First-principles data

Compound, Space group, Method, Bulk modulus [GPa]
strontium hafnium zirconium oxide (Sr₂HfZrO₆), P4/mmm, PET-OMat-S (machine-learned potential), 157
ordered Hf₀.₅Zr₀.₅Cl₄, P2, PET-MAD-S 1.6+D3(BJ) (machine-learned potential), 12
ZrIn3N4, Pm-3m, PET-MAD-S 1.6 (machine-learned potential), 185
BiI₆Sb, R3, PET-OMat-S+D3(BJ) (machine-learned potential), 11